compound & space group & method & remark & formation enthalpy [eV/atom] & expt. \\
\hline
VTiMn₄O₈ & P1, No. 1 & PBE+U & - & -2.37 & - \\
GaIn₂P₂Sb & P3m1, No. 156 & DFT-PBEsol & - & -0.11 & - \\
SnPtTe4 & P2/m & rev-vdW-DF2 & - & -0.26 & - \\
NiCo₂Fe & P4/mmm, No. 123 & vdW-DF-C09 & doubtful: it includes the strain energy of another functional's geometry & -0.01 & - \\
alpha-PbO2-type tin dioxide & Pbcn, No. 60 & DFT-PBEsol & - & -1.76 & SnO2 (tetragonal, P42/mnm): formation enthalpy = -580.7 kJ/mol (298 K) \\
PbSiAs2 & P3m1 & LAK & doubtful: it includes the strain energy of another functional's geometry & 0.33 & - \\
Pd₆InBBi & P6̄, No. 174 & DFT-r2SCAN & - & -0.29 & - \\
TiVSi & R3m & PET-OMat-S (machine-learned potential) & - & -0.09 & - \\